DFT results

With DFT-r2SCAN, we obtain for PtSbSe in P2₁3 a highest phonon energy of 24 meV.
Calculations on Ca₂Zr₇O₁₆ (calcium zirconium oxide) in R3̄ with DFT-r2SCAN yield a vibrational free energy (50 K) of 66 meV/atom, a vibrational free energy (100 K) of 65 meV/atom, a vibrational free energy (200 K) of 57 meV/atom, a vibrational free energy (298 K) of 42 meV/atom, a vibrational free energy (600 K) of -42 meV/atom and a vibrational free energy (1000 K) of -207 meV/atom.
Calculations on ScPS4 in P-1 with r²SCAN+rVV10 yield a vibrational free energy (50 K) of 50 meV/atom, a vibrational free energy (100 K) of 48 meV/atom, a vibrational free energy (200 K) of 35 meV/atom, a vibrational free energy (298 K) of 13 meV/atom, a vibrational free energy (600 K) of -93 meV/atom and a vibrational free energy (1000 K) of -291 meV/atom.
Calculations on Sc4RuZnGa2 in R-3m with DFT-r2SCAN yield an electron phonon coupling lambda of 0.26, a three lowest branches share of lambda of 28 %, a superconducting temperature of 0.00 K, a superconducting temperature anisotropic of 0.00 K, a Sommerfeld coefficient with phonon enhancement of 10 mJ/(K² mol of formula units) and a states of both spins at Fermi level of 0.43 per eV per atom.